DFT results

DFT-r2SCAN predicts that the (001) surface of tetragonal ZrOS (P4/nmm) has an ionization potential of 6.97 eV.